| crystal | symmetry | theory | result |
|---|---|---|---|
| HgNO3 | P21 | G0W0 with spin-orbit coupling | calculated energy gap 5.22 eV |
| CaGa2GeN4 | I-42m | hybrid DFT (HSE06) | calculated energy gap 2.83 eV |
| silver zinc gallium sulfide (AgZnGaS3) | Cm | DFT (r2SCAN) | density 4.50 g/cm3; formation energy with respect to competing phases 22 meV/atom; cohesion energy 3.40 eV atom⁻¹ |
| half-Heusler SnPtZr | - | DFT (r2SCAN) | density 10.37 g/cm3; formation energy with respect to competing phases -267 meV/atom; cohesion energy 6.03 eV atom⁻¹ |
| Cs2Ni3S4 | Fmmm | hybrid DFT (HSE06) | calculated energy gap 2.42 eV |
| cubic perovskite MgKH3 | - | hybrid DFT (HSE06) | calculated energy gap 3.56 eV |
| FePd7 intermetallic | I4/mmm | DFT (r2SCAN) | density 11.31 g/cm3; formation energy with respect to competing phases 5 meV/atom; cohesion energy 4.27 eV atom⁻¹; DOS at EF 0.73 per eV per atom |
| W2TeS3 | P3m1 | r²SCAN+rVV10 | bulk modulus 56 GPa |